First-principles data

a-InGaZnO₄ slab with a surface OH concentration of 6.9 per nm², reaction O-SiH(NMe2)2* + H2O → O-SiH(NMe2)(OH)* + HNMe2 (co-reactant's ligand exchange; following O-H* + SiH(NMe2)3 → O-SiH(NMe2)2* + HNMe2; the grafted Si is bonded to one O of the surface), simulation box cross-sectional area: 1.16 nm2 by HSE06-D3(BJ)//r²SCAN+rVV10 (remark: not checked against measurements; one patch of a glass that a learned potential made) → E_ads before reaction (negative = bound) -0.74 eV, E(separated products) − E(separated reactants) -0.38 eV, ΔE from infinitely separated reactants to infinitely separated products for the best of the sites tested -0.48 eV, pre-desorption reaction energy E_rxn (vs. separated reactants) -1.46 eV, energy required to desorb the gaseous product 1.08 eV
β-Si₃N₄(0001) with respective NH₂ and NH surface densities of 6.0 and 6.0 nm⁻², reaction N-SiH2Me* + NH3 → N-SiHMe(NH2)* + H2 (co-reactant's ligand exchange; following N-H* + SiH3Me → N-SiH2Me* + H2; the grafted Si is bonded to one NH of the surface), simulation box cross-sectional area: 1.50 nm2 by r²SCAN+rVV10 (remark: so low a frequency is only rough) → TS imaginary frequency (lower bound) 108 1/cm
alpha-quartz SiO2 (P3221), S on O's site next to interstitial Na, in its lowest form at each charge by DFT-r2SCAN (remark: not checked against measurements) → (−1/0) CTL above the VBM 4.71 eV
bare anatase TiO2(101), F atom (bonded to H, and to Ti of the surface; donating an H bond to O) of intact adsorbed HF, coverage 0.86 per nm² by PBEsol ΔSCF on r²SCAN+rVV10 geometries (remark: not checked against measurements) → chemical shift ΔE_b of the fluorine 1s binding energy relative to fluorine bonded to hydrogen in HF vapour -1.95 eV